DFT results

We ran r²SCAN on IrInGa2 in Cmcm, #63 and found that its interband part of Im ε(ω) at a photon energy of 3 eV is 21 and its interband part of Im ε(ω) at a photon energy of 5 eV is 11.

We ran r2SCAN+rVV10 on C24H20N2O10Pb2 in P-1, #2 and found that its G-modulus is 7.1 GPa, its Young modulus is 18.8 GPa, its Poisson's ratio is 0.32, its density ρ is 2.63 g/cm³, its bulk modulus is 16.4 GPa and its universal anisotropy index (5G_V/GR + KV/KR − 6) is 3.5.

When Y2BiWO8 in Cmmm, #65 is calculated with r²SCAN, the formation energy from the elements is -2.63 eV/atom.

When Ag2ZnSnS4 in I-42m, #121 is calculated with r²SCAN, the silver 4d occupation number per atom is 9.8, the VBM-referenced center of mass of the occupied Ag 4d partial DOS is -3.12 eV, the zinc 3d occupation number per atom is 10, the VBM-referenced center of mass of the occupied Zn 3d partial DOS is -6.80 eV, the tin 5s occupation number per atom is 1.2 and the VBM-referenced center of mass of the occupied Sn 5s partial DOS is -8.94 eV.

We ran r²SCAN on V5WSi2 in P-4m2 and found that its mean atomic volume is 13.1 Å³/atom.

We ran r²SCAN on Ti2ON in P4/mmm, #123 and found that its mean imaginary part of the interband dielectric function from 800 to 2500 nm is 29.

We ran r2SCAN+U on Pu2TiF8 in C2/m, #12 and found that its formation energy from the elements is -3.89 eV/atom.

We ran r²SCAN on Sc3Pd2CuIn3 in P-62m, #189 and found that its mean atomic volume is 18.9 Å³/atom.

We ran r²SCAN on Sc2ZnGa2 in C2/m, #12 and found that its average atomic basin volume of scandium from Bader analysis is 12.6 Å³, its average atomic basin volume of zinc from Bader analysis is 18.6 Å³ and its average atomic basin volume of gallium from Bader analysis is 24.0 Å³.

We ran r2SCAN+rVV10 on CsLiIn2Br8 in R32 and found that its electron effective mass is 0.50 m_0.

When BaCeAgSeS2 in Cmcm, #63 is calculated with r2SCAN+rVV10, the electron DOS effective mass is 1.3 m_0, the effective density of states for electrons at T = 300 K is 3.7e+19 per cm³, the ΔE to next CB (same spin) is 0.10 eV, the valence-band density-of-states effective mass is 25 m_0, the effective density of states in the valence band at 300 K is 3.2e+21 per cm³ and the spacing between the uppermost valence band and the next one of like spin is 1.29 eV.

We ran r²SCAN on AgAu2Zn8 in Immm, #71 and found that its G-modulus is 26.8 GPa, its Young modulus is 74.0 GPa, its Poisson's ratio is 0.38, its density ρ is 9.95 g/cm³, its bulk modulus is 96.0 GPa and its universal anisotropy index (5G_V/GR + KV/KR − 6) is 3.4.

We ran r²SCAN on BaNb4O11 in P6_322, #182 and found that its average net Bader charge per Ba atom is 1.63 e, its average net Bader charge per Nb atom is 2.90 e and its average net Bader charge per O atom is -1.20 e.

When In5Ga in Cmmm, #65 is calculated with r²SCAN, the formation energy from the elements is 0.04 eV/atom.

When YBiF6 in Fm-3m, #225 is calculated with r²SCAN, the electron effective mass is 1.20 m_0.

We ran r²SCAN on Mg2InVO6 in R3, #146 and found that its Pugh's ratio B/G is 2.18, its longitudinal wave speed cL is 7.16 km/s, its transverse acoustic velocity is 3.82 km/s, its average sound velocity is 4.26 km/s, its Debye temperature θD is 578 K and its amorphous limit of the lattice thermal conductivity is 1.7 W/m·K.